According to GGA-PBEsol, trigonal La$_{2}$Pd$_{3}$Zn$_{6}$ [P31m, no. 157] has a density of states within about 0.4 eV of the Fermi level of 0.496 states/eV per atom.

At the GGA-PBEsol level, bismuth incorporated on the tantalum sublattice in orthorhombic TaPd$_{2}$ [Immm, no. 71] (substitution level 1/9) shows a density of states within about 0.4 eV of the Fermi level of 0.627 states/eV per atom.

According to r²SCAN, tetragonal ZrV$_{2}$Ga$_{4}$ [I4/mmm, no. 139] has a density of states within about 0.4 eV of the Fermi level of 0.442 states/eV per atom, a shear modulus (Hill average) of 96.83 GPa, a Young's modulus (Hill average) of 237.7 GPa, an elastic constant C11 of 259.8 GPa, an elastic constant C12 of 124.9 GPa and an elastic constant C13 of 68.67 GPa.

According to GGA-PBEsol, tetragonal Ba$_{2}$Cu$_{4}$SnGe$_{3}$ [P$\bar{4}$m2, no. 115] (remark: doubtful: it relaxed to a cell whose proportions differ from the given one's by over 8%) has a density of states within about 0.4 eV of the Fermi level of 0.499 states/eV per atom.

According to BEEF-vdW, lead incorporated on the antimony sublattice (4-fold site) in tetragonal Sr$_{2}$Ag$_{4}$BiSb$_{3}$ [P$\bar{4}$m2, no. 115] (substitution level 1/12) has a density of states within about 0.4 eV of the Fermi level of 0.256 states/eV per atom.

At the LDA level, lead incorporated on the indium sublattice (11-fold site) in trigonal Ni$_{4}$Ag$_{3}$In$_{3}$ [P$\bar{3}$m1, no. 164] (substitution level 1/9) shows a density of states within about 0.4 eV of the Fermi level of 0.595 states/eV per atom.

According to r2SCAN+rVV10, trigonal HgSb$_{2}$ [P$\bar{3}$m1, no. 164] has a density of states within about 0.4 eV of the Fermi level of 0.319 states/eV per atom.

According to GGA-PBEsol, Ir substituting for Rh in CaYRh4Ge4 [Cmmm] (1 in 12) has a density of states within about 0.4 eV of the Fermi level of 0.426 states/eV per atom.

According to r²SCAN, a neutral missing gold atom (site 1 of 2) in tetragonal Au$_{3}$Ag$_{12}$In [P4/mmm, no. 123] (32 atoms per supercell) has a density of states within about 0.4 eV of the Fermi level of 0.277 states/eV per atom.

At the GGA-PBEsol level, Rh2Pt7 [P-31m] shows a density of states within about 0.4 eV of the Fermi level of 1.560 states/eV per atom.

At the GGA-PBEsol level, tetragonal TaFePd$_{14}$ [P4/mmm, no. 123] shows a density of states within about 0.4 eV of the Fermi level of 1.025 states/eV per atom, a spin polarisation near the Fermi level of -10.18 % and a largest spin moment on one atom of 3.308 μB.

According to r²SCAN, NbMoAl2 [P4mm] has a density of states within about 0.4 eV of the Fermi level of 0.652 states/eV per atom, a shear modulus (Hill average) of 69.02 GPa, a Young's modulus (Hill average) of 180.4 GPa, an energy of mixing from MoAl and NbAl in the P4/nmm structure of -1.102 meV/atom, a Poisson's ratio (Hill average) of 0.307 and a longitudinal speed of sound in a polycrystal of 6.314 km/s.

According to GGA-PBEsol, palladium incorporated on the copper sublattice (site 2 of 2) in tetragonal Cu$_{3}$In [I4/mmm, no. 139] (substitution level 1/24) has a density of states within about 0.4 eV of the Fermi level of 0.281 states/eV per atom.

According to GAM, Nb substituting for Sc in Sc2MoAl3 [R-3m] (1 in 16) has a density of states within about 0.4 eV of the Fermi level of 0.717 states/eV per atom.

At the r2SCAN+SOC level, rock-salt indium(III) phosphide shows a density of states within about 0.4 eV of the Fermi level of 0.467 states/eV per atom.

According to MS1, TaRhZn2 [P4mm] has a density of states within about 0.4 eV of the Fermi level of 0.452 states/eV per atom.

At the GGA-PBEsol level, zinc incorporated on the aluminum sublattice in orthorhombic CoNi$_{3}$Al$_{4}$ [Cmmm, no. 65] (doped with 12.5% zinc) shows a density of states within about 0.4 eV of the Fermi level of 0.529 states/eV per atom, a spin polarisation near the Fermi level of -0.03 %, a net spin moment of the cell of 0.574 μB and a largest spin moment on one atom of 0.260 μB.

According to optB88-vdW, a neutral Ge interstitial in Ca5Ge3 [I4/mcm] (32-atom cell) (remark: doubtful: the average over energy may be far from the value at the Fermi level itself, and can even change the other way) has a density of states within about 0.4 eV of the Fermi level of 0.400 states/eV per atom.

According to MS-B86bl, gallium incorporated on the platinum sublattice (next to 6 Te) in rhombohedral Pt$_{2}$Te$_{3}$ [R$\bar{3}$m, no. 166] (doped with 6.25% gallium) has a density of states within about 0.4 eV of the Fermi level of 0.333 states/eV per atom.

At the GGA-PBEsol level, a neutral interstitial hydrogen atom in tetragonal Pd$_{2}$InO$_{4}$ [I4$_{1}$/a, no. 88] (28 atoms per supercell) shows a density of states within about 0.4 eV of the Fermi level of 0.220 states/eV per atom.

At the r²SCAN level, Zr2PtPdAl2 [P-6m2] shows a density of states within about 0.4 eV of the Fermi level of 0.590 states/eV per atom.

According to LAK, monoclinic AlTaNbW$_{5}$ [Pm, no. 6] has a density of states within about 0.4 eV of the Fermi level of 0.526 states/eV per atom.

According to r²SCAN, triclinic Fe$_{11}$Ni$_{2}$Co$_{2}$Pt [P1, no. 1] (small pair separation) has a density of states within about 0.4 eV of the Fermi level of 0.606 states/eV per atom, a spin polarisation near the Fermi level of -57.10 %, a net spin moment of the cell of 36.58 μB and a largest spin moment on one atom of 3.004 μB.

At the GGA-PBEsol level, a neutral lanthanum-on-scandium antisite in tetragonal La$_{2}$Sc$_{2}$Ge$_{2}$N [I4/mmm, no. 139] (35 atoms per supercell) shows a density of states within about 0.4 eV of the Fermi level of 0.624 states/eV per atom.